compound & symmetry & functional & volume [A^3/atom] \\
\hline
monoclinic RuCo2Sc8 & C2/m & r²SCAN+rVV10 & 19.2 \\